At the transition-state theory on r2SCAN+rVV10 level, one S atom on suspended h-BN monolayer with 6 O atoms substituted at the rim of a four-atom vacancy made of one N and its three neighbours (remark: not checked against measurements; a lower path may be missing; the atom probably desorbs more easily than it passes; rough, by a factor of ten or more; no tunnelling) shows a log10 of the rate of crossing the barrier through the sheet in s⁻¹ (from where it lands, 25 °C) of -4.1, a log10 of the prefactor for crossing the barrier through the sheet in s⁻¹ (from where it lands, 25 °C) of 10.9, a log10 of the rate of crossing the barrier through the sheet in s⁻¹ (from where it lands, 400 °C) of 4.3 and a log10 of the prefactor for crossing the barrier through the sheet in s⁻¹ (from where it lands, 400 °C) of 11.0. At the transition-state theory on HSE06-D3(BJ) on r2SCAN+rVV10 geometries level, one F atom on free-standing monolayer h-BN with a single B vacancy whose 3 rim atoms are replaced by O (remark: not checked against measurements; bonds of the sheet break open; rough, by a factor of ten or more; no tunnelling) shows a log10 of the rate of crossing the barrier through the sheet in s⁻¹ (from where it lands, 25 °C) of -13.6 and a log10 of the rate of crossing the barrier through the sheet in s⁻¹ (from where it lands, 400 °C) of 1.0.